KRb5F6 (space group C2/m) was studied in DFT (PBE), where its average electron effective mass equals 0.48 m_0.
Within r²SCAN+D3(BJ), orthorhombic W2SSe3 (space group Pmc2_1) (remark: doubtful) is found to have an average electron effective mass of 0.69 m_0.
Within rev-vdW-DF2, SnGeSe2 (space group P21/m) (remark: doubtful) is found to have an average electron effective mass of 0.22 m_0.
Within revTPSS, monoclinic Bi4S5Te (space group C2/m) is found to have an average electron effective mass of 0.19 m_0.
Within DFT (PBEsol), Hf2SnSiO8 (space group I-4m2) is found to have an average electron effective mass of 0.54 m_0.
Within r2SCAN meta-GGA, monoclinic Ga2In2PSbAs2 (space group C2) (remark: doubtful: the gap is so narrow that the bands may be inverted) is found to have an average electron effective mass of 0.02 m_0.
A sheet of Bi2Te3 (space group R-3m) (2 layers) was studied in DFT-LDA, where its average electron effective mass equals 0.08 m_0.
Within DFT-LDA, monoclinic Cu3InSc2O6 (space group C2/m) is found to have an average electron effective mass of 0.76 m_0.